Simulation summary

amorphous SiO2 with 4.1 OH per nm², reaction O-H* + Ru(tmm)(CO)3 → O-Ru(CO)3(tmm·H)* (Ru(tmm)(CO)3 = tricarbonyl(trimethylenemethane)ruthenium) at a full inhibitor layer of butyltrihydroxysilane (bound by Si(nBu)(OH)3 + H* → SiC4H11O2* + H2O; 2.8 per nm²), less one molecule per cell,, 1.45 nm² cell / rev-vdW-DF2//r2SCAN+rVV10 (remark: not checked against measurements; one patch of a glass that a learned potential made; the slab has a lower form) / transition-state energy (relative to the separated reactants): 0.42 eV / activation barrier (from the adsorbed state): 0.97 eV / shift of the transition-state energy by the inhibitor (inhibited less uninhibited surface, each at its best site): 0.18 eV / reaction energy (from the separated reactants to the adsorbed products): -0.40 eV